DFT results

PBE0-D3(BJ)//ωB97X-D3(BJ) predicts that the gas-phase dissociation ZnMe(iPr) → ZnMe + iPr (remark: not checked against measurements) has a bond dissociation energy at 0 K of 2.50 eV.
B2GP-PLYP-D3(BJ)//ωB97X-D3(BJ) gives the gas-phase dissociation TiMeF → TiMe + F (remark: not checked against measurements) a bond dissociation energy at 0 K of 6.42 eV.
B2GP-PLYP-D3(BJ)//ωB97X-D3(BJ) predicts that the gas-phase dissociation FeCpH → FeCp + H (remark: not checked against measurements; a ground state's spin is unsure) has a bond dissociation energy at 0 K of 3.04 eV.
r²SCAN-D4//ωB97X-D3(BJ) gives the gas-phase dissociation GaMe2(dmae) → GaMe(dmae) + CH3 (dmae: 2-dimethylaminoethoxo) (remark: not checked against measurements) a bond dissociation energy at 0 K of 3.02 eV.
ωB97M-V//ωB97X-D3(BJ) gives the gas-phase dissociation SiH2(CO) → SiH2 + CO (remark: not checked against measurements) a bond dissociation energy at 0 K of 0.95 eV.
ωB97M-V//ωB97X-D3(BJ) predicts that the reaction SeH(SiH<sub>3</sub>)(g) → Se(SiH<sub>3</sub>)(g) + H(g) (remark: not checked against measurements) has a bond dissociation energy at 0 K of 3.22 eV.
PBE0-D3(BJ)//ωB97X-D3(BJ) predicts that the gas-phase dissociation CoF(CO) → CoF + CO (remark: not checked against measurements; a ground state's spin is unsure) has a bond dissociation energy at 0 K of 2.04 eV.
B2GP-PLYP-D3(BJ)//ωB97X-D3(BJ) predicts that the gas-phase dissociation TaCl3(OMe) → TaCl3 + OCH3 (remark: not checked against measurements; a ground state's spin is unsure) has a bond dissociation energy at 0 K of 4.63 eV.